Calculated properties

According to GFN1-xTB (tight binding), In3PAs2 (P3m1) has an elastic constant C44 of 14.04 GPa, a Poisson's ratio (Hill average) of 0.367, a Vickers hardness (empirical estimate) of 2.523 GPa, a longitudinal speed of sound in a polycrystal of 3.884 km/s, a transverse speed of sound in a polycrystal of 1.778 km/s and an elastic Debye temperature of 197.6 K.